compound  space group  system  functional  ρ_calc [g/cm3]  mean nearest-neighbor separation [Å]  unit cell dimension a [Å]  c-axis length [Å]
Pb7Se3Te4  R-3m  R-3m atomic arrangement with 14% mixed pairs  r²SCAN  8.027  3.179  4.513  77.31